DFT results

1. m-hafnium oxide, interstitial H atom neighboring interstitial O, total magnetic moment 1 μB for q = +2 and 0 μB for q = +1, metastable configuration at q = +2: DD-r2SCAN (remark: the pair isn't bound at some charges; one charge is only metastable; the host itself traps this carrier about as well) ε(2+/+) − Ev 0.51 eV, Ec − ε(2+/+) 6.07 eV
2. the reaction Si3H8* → SiH3SiH2* + SiH3* on Si-terminated IrSi(011) (axes b < a < c) precovered with 4.4 PF3 per nm², 1.57 nm² cell: harmonic transition-state theory on rev-vdW-DF2 (remark: this method missed its lab check on clean surfaces' barriers; further bonds break past the saddle) log10 of the rate constant of the forward reaction in s⁻¹ at 200 °C -8.2, log10 of the rate constant of the forward reaction in s⁻¹ at 300 °C -5.0, log10 of the rate constant of the forward reaction in s⁻¹ at 400 °C -2.8, common logarithm of the reaction probability per surface collision from the gas phase at 300 °C, layer blocking not included -18.6